According to hybrid DFT (HSE06), Ga4SnSb2Te in I-42m has a calculated E_g of 0.79 eV.
According to HSEsol, BaYMnH6 in F-43m has a calculated E_g of 1.96 eV.
At the DFT (r2SCAN) level, SrBeSi in P6_3/mmc shows a calculated E_g of 0.00 eV.
According to hybrid DFT (HSE06), SrLaTiN3 in P4/nmm has a calculated E_g of 1.44 eV.
According to an optimally tuned hybrid with spin-orbit coupling, BaPtH3 in C2/c has a calculated E_g of 2.04 eV.
According to DFT (r2SCAN), PdScTe in F-43m has a calculated E_g of 0.00 eV.
At the HSE06 with spin-orbit coupling level, Tl2MgTe2 in P-3m1 shows a calculated E_g of 0.00 eV.
According to r²SCAN+U, NaCu3Hf2O6 in P63/mcm has a calculated E_g of 2.77 eV.
According to DFT (r2SCAN), SmNiB4 in I4/mmm (remark: 4f levels left out) has a calculated E_g of 0.00 eV.
At the hybrid DFT (HSE06) level, Rb5Na2Er3(IO3)F15 in P3m1 (remark: 4f levels left out) shows a calculated E_g of 6.44 eV.
As measured, Al0.5In0.5P (alloy, F-43m) has a smallest direct gap of 2.61 eV (film, 6e+17 carriers per cm³, p-type cladding layer in laser structure, photoreflectance). According to r²SCAN+rVV10, InAlP2 in P-42c has a calculated E_g of 1.89 eV.
At the G0W0 with spin-orbit coupling level, pyrochlore lutetium stannate shows a calculated E_g of 5.04 eV.
According to hybrid DFT (HSE06), Sr2Hf7O16 in R-3 has a calculated E_g of 6.14 eV.
At the hybrid DFT (HSE06) level, Mg3VS4 in P6_3/mmc shows a calculated E_g of 2.80 eV.
Measurements on GeO2 (P42/mnm) find a band gap of 4.6 eV (rutile). According to hybrid DFT (HSE06), tetragonal germanium dioxide has a calculated E_g of 3.65 eV.
According to DFT (r2SCAN), RbNbO2F2 in Ama2 has a calculated E_g of 2.85 eV.
At the r²SCAN+rVV10 level, Cs2Te3 in Cmc2_1 shows a calculated E_g of 0.78 eV.
At the hybrid DFT (HSE06) level, ScSbSe3 in I4/m shows a calculated E_g of 1.69 eV.
According to r²SCAN+U, Mg3MnO4 in Cmmm has a calculated E_g of 3.06 eV.
At the DD-RSH-CAM with spin-orbit coupling level, BaMg(TeO3)2 in R-3 shows a calculated E_g of 5.20 eV.
According to hybrid DFT (HSE06), K6O2Se in P-31m has a calculated E_g of 1.96 eV.
At the DFT (r2SCAN) level, HgIn2Se2 in P-6m2 shows a calculated E_g of 1.12 eV.
Measurements on PbSeO3 (P21/m) find a band gap of 3.17 eV. At the hybrid DFT (HSE06) level, molybdomenite (lead selenite) shows a calculated E_g of 4.17 eV.
According to hybrid DFT (HSE06), IrAsS in Pbca has a calculated E_g of 2.45 eV.
According to G0W0 with spin-orbit coupling, Be2TeSe in I-42d has a calculated E_g of 3.39 eV.
Experiment gives AlN (F-43m) a band gap of 5.34 eV (zincblende). At the GW (G0W0@r²SCAN) level, aluminum nitride in F-43m shows a calculated E_g of 5.35 eV.
At the hybrid DFT (HSE06) level, BaGa2Si4 in Cmc2_1 shows a calculated E_g of 0.00 eV.
At the r²SCAN+rVV10 level, NaLiCa4Sb2O2 in Pmm2 shows a calculated E_g of 1.24 eV.
At the r²SCAN+U level, TiTaV2O5N in P1 shows a calculated E_g of 1.07 eV.
According to DD-r²SCANH with spin-orbit coupling, CsTl3Sn4S6 in R3 has a calculated E_g of 1.84 eV.
According to hybrid DFT (HSE06), Os4Te3Se5 in R3 has a calculated E_g of 0.55 eV.
At the hybrid DFT (HSE06) level, Sr3SnI2 in Immm shows a calculated E_g of 0.36 eV.